Calculated properties

1. bare ruthenium(0001), reaction Ru(acac)3 → C15H20O6Ru* + H* (by C-H scission; Ru(acac)3 = tris(acetylacetonato)ruthenium) at a full inhibitor layer of butanethiol (bound by BuSH → C4H9S* + ½ H2; 5.7 per nm²), less one molecule per cell,, supercell area 1.57 nm², p$_{gas}$ = 10 Pa: transition-state theory on r2SCAN+rVV10 (remark: not checked against measurements; with estimated vibrations) Arrhenius activation energy of the reaction from the adsorbed state (250 °C) 1.46 eV, log10 of the prefactor of the reaction from the adsorbed state in s⁻¹ (250 °C) 9.0, log10 of the rate constant of the reaction from the adsorbed state in s⁻¹ (250 °C) -5.0, log10 of the reaction probability per collision (250 °C) -17.0
2. a-Al$_2$O$_3$ with a surface OH coverage of 7.2 per nm², reaction O-H* + MoCl5 → O-MoCl4* + HCl at a full inhibitor layer of trimethoxy(phenyl)silane (bound by SiPh(OMe)3 + H* → SiC8H11O2* + CH4O; 1.8 per nm²), less one molecule per cell,, supercell area 1.11 nm², p$_{gas}$ = 10 Pa: transition-state theory on rev-vdW-DF2//r2SCAN+rVV10 (remark: not checked against measurements; one patch of a glass that a learned potential made; the slab has a lower form; with estimated vibrations) log10 of the net rate per site in s⁻¹, ignoring competing reactions (250 °C) 4.1, log10 of the net rate per site in s⁻¹, ignoring competing reactions (400 °C) 4.0, log10 of the net rate per site in s⁻¹, ignoring competing reactions (550 °C) 3.6
3. clean TiC(100), reaction Ru(EtCp)2 → C14H17Ru* + H* (by C-H scission; Ru(EtCp)2 = bis(ethylcyclopentadienyl)ruthenium) at a full inhibitor layer of butanethiol (bound by BuSH → C4H9S* + H*; 2.5 per nm²), supercell area 1.21 nm², p$_{gas}$ = 10 Pa: transition-state theory on r2SCAN+rVV10 (remark: not checked against measurements; an unconfirmed saddle; with estimated vibrations) Arrhenius activation energy of the reaction from the adsorbed state (250 °C) 2.47 eV, log10 of the prefactor of the reaction from the adsorbed state in s⁻¹ (250 °C) 13.1, log10 of the rate constant of the reaction from the adsorbed state in s⁻¹ (250 °C) -10.7, log10 of the reverse rate constant in s⁻¹ (250 °C) 6.3, log10 of the forward rate per site in s⁻¹, ignoring the reverse reaction (250 °C) -15.9
4. amorphous MoO3 with 4.1 OH per nm² (a model of molybdenum's native oxide), reaction Hf(NMe2)4 → Hf(NMe2)3* + NMe2* (Hf(NMe2)4 = tetrakis(dimethylamido)hafnium) at a full inhibitor layer of bis(dimethylamino)dimethylsilane (bound by SiMe2(NMe2)2 + H* → SiC4H12N* + C2H7N; 2.0 per nm²), less one molecule per cell,, 1.46 nm² cell: HSE06-D3(BJ)//r2SCAN+rVV10 (remark: not checked against measurements; in the adsorbed product the ligand only bridges to the surface; its electronic state is in doubt; one patch of a glass that a learned potential made) reaction energy (from the separated reactants to the adsorbed products) -1.29 eV
5. bare copper(111), reaction HfCl4 → HfCl3* + Cl* at a full inhibitor layer of 1-hexene (bound by BuCHCH2 → C6H11* + ½ H2; 2.7 per nm²), 1.48 nm² surface unit cell: rev-vdW-DF2//r2SCAN+rVV10 (remark: not checked against measurements; the inhibitors move aside, over an unknown barrier; the top may be a constrained point on the way into the layer) transition-state energy (relative to the separated reactants) -0.39 eV, shift of the transition-state energy by the inhibitor (inhibited less uninhibited surface, each at its best site) 0.25 eV
6. bare tungsten(110), reaction Hf(NMe2)4 → C8H23HfN4* + H* (by C-H scission; Hf(NMe2)4 = tetrakis(dimethylamido)hafnium) at a full inhibitor layer of (3-aminopropyl)triethoxysilane (bound by APTES → SiC7H18NO2* + C2H5O*; 1.3 per nm²), supercell area 1.48 nm², p$_{gas}$ = 10 Pa: transition-state theory on optB88-vdW//r2SCAN+rVV10 (remark: not checked against measurements; its electronic state is in doubt; the reference layer relaxed to a lower form; with estimated vibrations) log10 of the rate constant of the reaction from the adsorbed state in s⁻¹ (250 °C) -8.3
7. bare TiN(100), reaction [C4H9S]* + GaMe3 → Me* + [C4H9S]GaMe2 (GaMe3 = trimethylgallium) at a full inhibitor layer of butanethiol (bound by BuSH → C4H9S* + ½ H2; 5.6 per nm²), less one molecule per cell,, 1.78 nm² cell, gas at 10 Pa: transition-state theory on r2SCAN+rVV10 (remark: not checked against measurements; from a constrained structure, not a true saddle; the products lie above the transition state; the reference layer relaxed to a lower form; the top may be a constrained point on the way into the layer; with estimated vibrations) Arrhenius activation energy of the reaction from the adsorbed state (250 °C) 1.06 eV, log10 of the prefactor of the reaction from the adsorbed state in s⁻¹ (250 °C) 12.1, log10 of the rate constant of the reaction from the adsorbed state in s⁻¹ (250 °C) 1.9, log10 of the reaction probability per collision (250 °C) -14.1
8. clean NiAl(110), reaction MoO2Cl2 → MoO2Cl* + Cl* at a full inhibitor layer of butanethiol (bound by BuSH → C4H9S* + ½ H2; 6.5 per nm²), supercell area 0.92 nm², p$_{gas}$ = 10 Pa: transition-state theory on optB88-vdW//r2SCAN+rVV10 (remark: not checked against measurements; a product has no bond to the surface, and might desorb; an inhibitor lifts off the surface, over an unknown barrier; from a constrained structure, not a true saddle; includes a rearrangement of the surface; the inhibitors move aside, over an unknown barrier; the product can fall back, so it assumes a further step that takes 1 s; the top may be a constrained point on the way into the layer; with estimated vibrations) log10 of the net rate per site in s⁻¹, ignoring competing reactions (250 °C) -5.8, log10 of the net rate per site in s⁻¹, ignoring competing reactions (400 °C) -6.8, log10 of the net rate per site in s⁻¹, ignoring competing reactions (550 °C) -8.0
9. aminated m-HfO$_2$(001) (3.8 μ-NH$_2$ and 3.8 μ-OH per nm²), reaction O-H* + MoO2Cl2 → O-MoO2Cl* + HCl at a full inhibitor layer of aniline (bound by aniline + NH2* → C6H6N* + NH3; 3.8 per nm²), less one molecule per cell,, supercell area 1.06 nm², p$_{gas}$ = 10 Pa: transition-state theory on ωB97M-V//r2SCAN+rVV10 (remark: not checked against measurements; from a constrained structure, not a true saddle; the slab has a lower form; the true top may be higher; with estimated vibrations) log10 of the rate constant of the reaction from the adsorbed state in s⁻¹ (400 °C) 1.9
10. bare tantalum(110), reaction MoF6 → MoF4* + F* + F* (in which further bonds part too), 1.23 nm² surface unit cell: optB88-vdW//r2SCAN+rVV10 (remark: r2SCAN+rVV10 missed its lab check on barriers; a higher saddle may lie on the way; a lower path may exist; from a constrained structure, not a true saddle; its electronic state is in doubt; other bonds change too; the adsorbed molecule has a nearly broken bond; the path was followed in a higher electronic state) activation barrier (from the adsorbed state) 0.01 eV
11. (2×1)-reconstructed Si$_{0.5}$Ge$_{0.5}$(100) with each dimer atom capped by one H, reaction Si-H* + MoCl5 → Si-MoCl4* + HCl, 1.22 nm² surface unit cell: optB88-vdW//r2SCAN+rVV10 (remark: not checked against measurements; one random arrangement of the alloy) reaction energy (from the separated reactants to the adsorbed products) -0.65 eV, reaction energy (from the separated reactants to the separated products) -0.46 eV, desorption energy of the gaseous product 0.19 eV
12. Cu$_2$O(100) surface bearing 5.6 bridging OH groups per nm², representing the native oxide of copper, reaction O-[C6H11]* + Ru(EtCp)2 → O-Ru(EtCp)* + [C6H11]EtCp (Ru(EtCp)2 = bis(ethylcyclopentadienyl)ruthenium) at a full inhibitor layer of 3-hexyne (bound by hexyne + H* → C6H11*; 2.8 per nm²), less one molecule per cell,, supercell area 1.43 nm², p$_{gas}$ = 10 Pa: transition-state theory on HSE06-D3(BJ)//r2SCAN+rVV10 (remark: not checked against measurements; from a constrained structure, not a true saddle; with estimated vibrations) log10 of the rate constant of the reaction from the adsorbed state in s⁻¹ (250 °C) -30.7
13. amorphous WO3 with 4.1 OH per nm² (a model of tungsten's native oxide), carrying the product of O-H* + Ru(dmpd)2 → O-Ru(dmpd)* + Hdmpd, reaction Ru(dmpd)* + H2 → RuH* + Hdmpd, 1.46 nm² surface unit cell: r2SCAN+rVV10 (remark: not checked against measurements; a structure isn't fully relaxed; one patch of a glass that a learned potential made; the precursor's own reaction is doubtful) reaction energy (from the separated reactants to the separated products) 3.47 eV, desorption energy of the gaseous product 3.85 eV
14. a-SiO$_2$ with a surface OH coverage of 4.1 per nm², reaction O-H* + Mo(NMe2)4 → O-Mo(NMe2)3* + HNMe2 (Mo(NMe2)4 = tetrakis(dimethylamido)molybdenum) at a full inhibitor layer of bis(dimethylamino)dimethylsilane (bound by SiMe2(NMe2)2 + H* → SiC4H12N* + C2H7N; 2.1 per nm²), supercell area 1.45 nm², p$_{gas}$ = 10 Pa: transition-state theory on r2SCAN+rVV10 (remark: not checked against measurements; from a constrained structure, not a true saddle; one patch of a glass that a learned potential made; the slab has a lower form; the true top may be higher; with estimated vibrations) log10 of the prefactor of the reaction from the adsorbed state in s⁻¹ (250 °C) 9.9
15. GaN(0001) with every outermost Ga atom capped, 75% by OH and 25% by H$_2$O, reaction Ru(tmm)(CO)3 → Ru(tmm)(CO)2* + CO (Ru(tmm)(CO)3 = tricarbonyl(trimethylenemethane)ruthenium), supercell area 1.05 nm², p$_{gas}$ = 10 Pa: transition-state theory on r2SCAN+rVV10 (remark: this method missed its lab check on sticking probabilities; the polar slab has an unscreened field; the slab has a lower form) log10 of the net rate per site in s⁻¹, ignoring competing reactions (150 °C) -14.8, log10 of the net rate per site in s⁻¹, ignoring competing reactions (250 °C) -12.0, log10 of the net rate per site in s⁻¹, ignoring competing reactions (350 °C) -10.0, log10 of the net rate per site in s⁻¹, ignoring competing reactions (450 °C) -8.6
16. uncovered cubic TaN(100) in a distorted form, reaction MoO2(acac)2 → C10H13MoO6* + H* (by C-H scission, with the H going to the surface's N; MoO2(acac)2 = bis(acetylacetonato)dioxomolybdenum), 1.54 nm² surface unit cell: RPBE//r2SCAN+rVV10 (remark: r2SCAN+rVV10 missed its lab check on barriers; crowded by its periodic images; its electronic state is in doubt; other bonds change too; the ideal slab's distortion is peculiar to this cell) largest barrier from a minimum on the path itself 1.39 eV
17. bare TiSi$_2$(001) in the C54 phase, reaction C5H7O2* + H2O → Hacac + OH* at a full inhibitor layer of acetylacetone (enol) (bound by Hacac → C5H7O2* + H*; 2.6 per nm²), supercell area 1.57 nm², p$_{gas}$ = 10 Pa: transition-state theory on r2SCAN+rVV10 (remark: this method missed its lab check on layers' densities and losses; a structure isn't fully relaxed; includes a rearrangement of the surface; the slab has a lower form) log10 of the net rate per site in s⁻¹, ignoring competing reactions (150 °C) -8.6, log10 of the net rate per site in s⁻¹, ignoring competing reactions (250 °C) -5.6, log10 of the net rate per site in s⁻¹, ignoring competing reactions (350 °C) -3.7, log10 of the net rate per site in s⁻¹, ignoring competing reactions (450 °C) -2.3
18. (0001) face of beta-Si$_3$N$_4$ carrying 6.0 silicon-hydrogen bonds and 6.0 NH groups per square nanometre, reaction Si-H* + MoCl5 → Si-Cl* + MoHCl4, 1.50 nm² surface unit cell: optB88-vdW//r2SCAN+rVV10 (remark: r2SCAN+rVV10 missed its lab check on barriers; includes a rearrangement of the surface; the adsorbed molecule has a nearly broken bond) activation barrier (from the adsorbed state) 0.84 eV
19. wurtzite CoO(0001) with 5.7 bridging OH per nm² (a model of native cobalt oxide), reaction C2H5O* + H2O → EtOH + OH* at a full inhibitor layer of ethanol (bound by EtOH + OH* → C2H5O* + H2O; 5.7 per nm²), supercell area 1.40 nm², p$_{gas}$ = 10 Pa: transition-state theory on r2SCAN+rVV10 (remark: this method missed its lab check on layers' densities and losses; includes a rearrangement of the surface; the reference surface relaxed to a lower form) Arrhenius activation energy of the reaction from the adsorbed state (250 °C) 0.52 eV, log10 of the prefactor of the reaction from the adsorbed state in s⁻¹ (250 °C) 13.4, log10 of the rate constant of the reaction from the adsorbed state in s⁻¹ (250 °C) 8.4
20. NH$_2$/H-terminated Si(100)-(2×1) (one of each per dimer, all NH$_2$ on the same side of the dimer row), reaction N-H* + HfCl4 → N-HfCl3* + HCl at a full inhibitor layer of butanethiol (bound by BuSH + NH2* → C4H9S* + NH3; 3.4 per nm²), less one molecule per cell,, supercell area 1.18 nm², p$_{gas}$ = 10 Pa: transition-state theory on ωB97M-V//r2SCAN+rVV10 (remark: not checked against measurements; from a constrained structure, not a true saddle; with estimated vibrations) log10 of the net rate per site in s⁻¹, ignoring competing reactions (150 °C) -5.1, log10 of the net rate per site in s⁻¹, ignoring competing reactions (250 °C) -1.4, log10 of the net rate per site in s⁻¹, ignoring competing reactions (350 °C) -0.3
21. bare molybdenum(110), reaction Mo(MeCp)(CO)2(NO) → O* + C8H7MoNO2* (Mo(MeCp)(CO)2(NO) = dicarbonyl(methylcyclopentadienyl)(nitrosyl)molybdenum) at a full inhibitor layer of aniline (bound by aniline → C6H6N* + ½ H2; 2.6 per nm²), less one molecule per cell,, supercell area 1.54 nm², p$_{gas}$ = 10 Pa: transition-state theory on rev-vdW-DF2//r2SCAN+rVV10 (remark: not checked against measurements; with estimated vibrations) log10 of the net rate per site in s⁻¹, ignoring competing reactions (150 °C) 4.2, log10 of the net rate per site in s⁻¹, ignoring competing reactions (250 °C) 4.2, log10 of the net rate per site in s⁻¹, ignoring competing reactions (350 °C) 4.1
22. hydroxylated monoclinic ZrO$_2$($\bar{1}$11) with 4.5 bridging OH nm⁻², reaction O-H* + MoO2(acac)2 → O-MoO2(acac)* + Hacac (MoO2(acac)2 = bis(acetylacetonato)dioxomolybdenum), supercell area 1.33 nm², p$_{gas}$ = 10 Pa: transition-state theory on r2SCAN+rVV10 (remark: this method missed its lab check on sticking probabilities; with estimated vibrations) log10 of the reverse rate constant in s⁻¹ (250 °C) -3.3, log10 of the reaction probability per collision (250 °C) 0.0
23. bare cobalt(0001), reaction Ru(acac)2(CO)2 → Ru(acac)2(CO)* + CO* (Ru(acac)2(CO)2 = bis(acetylacetonato)dicarbonylruthenium), supercell area 1.47 nm², p$_{gas}$ = 10 Pa: transition-state theory on rev-vdW-DF2//r2SCAN+rVV10 (remark: this method missed its lab check on sticking probabilities; crowded by its periodic images; the adsorbed molecule has a nearly broken bond; with estimated vibrations) log10 of the net rate per site in s⁻¹, ignoring competing reactions (150 °C) 4.1, log10 of the net rate per site in s⁻¹, ignoring competing reactions (250 °C) 4.1, log10 of the net rate per site in s⁻¹, ignoring competing reactions (350 °C) 4.0, log10 of the net rate per site in s⁻¹, ignoring competing reactions (450 °C) 3.4
24. AlN(0001) terminated by 75% Al-NH$_2$ and 25% Al-NH$_3$, following the surface step N-H(s) + MoO$_2$Br$_2$ → N-MoO$_2$Br(s) + HBr, H2 adsorbed, supercell area 1.00 nm², p$_{gas}$ = 10 Pa: transition-state theory on ωB97M-V//r2SCAN+rVV10 (remark: not checked against measurements; the polar slab has an unscreened field; the precursor's own reaction is doubtful) log10 of the equilibrium fractional coverage by the intact molecule, ignoring reactions (250 °C) -7.4